Calculated properties

Within PBEsol, wurtzite AlN with B on 4.17% of the cation sites and Lu on 4.17% of the cation sites (stress-free, one quasi-random Al44B2Lu2N48 cell, lowest unconstrained path found for polarization reversal in 48 formula units) (remark: not checked against measurements) is found to have a polarisation switching barrier of 80.8 meV per formula unit.

Within optB88-vdW//rev-vdW-DF2, the reaction Ir(acac)(CO)2* → Ir(acac)(CO)* + CO* on Ir(211) precovered with 7.7 CO per nm² (1.82 nm² cell, acac: acetylacetonate) (remark: the same calculation in rev-vdW-DF2 missed its lab check on clean surfaces' barriers) is found to have an E_TS relative to the gas-phase reactant of -1.91 eV and a transition-state destabilisation relative to the clean surface, both energies referenced to the gas (positive = less stable) of 2.33 eV.